Crystal  Symmetry  Method  Result
K₂MgBrClI₂  Immm  r2SCAN  length of lattice vector a 4.979 Å; lattice constant b 5.330 Å; unit-cell parameter c 17.86 Å; crystallographic density D_x 3.304 g cm⁻³; average nearest-neighbor distance 2.919 Å
K₅NaO₂S  Cm  PBEsol  calculated band-gap energy 1.03 eV